PET-OMat-S (machine-learned potential) gives tetragonal ordered Ba0.5Ca0.5O [P4/mmm, no. 123] an atomic volume of 18.7 Å^3/atom.
MACE-MPA-0 (machine-learned potential) gives Cu2CdSnSSe3 [Cm] (+1% uniaxial strain along [010]) an E(ε) − E(0) of 0.431 meV per atom and a uniaxial stress σ (positive in tension) of 0.568 GPa.
rev-vdW-DF2 predicts that orthorhombic NbMo2Al9 [Fmmm, no. 69] has an atomic volume of 15.3 Å^3/atom.
PBEsol predicts that monoclinic MoIrCuAl3 [P2/m, no. 10] has a density ρ of 7.090 g/cm³, a nearest-neighbor distance averaged over all atoms of 2.595 Å, a cell length a of 5.223 Å, a unit cell dimension b of 4.259 Å, a c-axis lattice parameter of 5.227 Å and an angle between the a and c axes of the conventional cell of 119.4 °.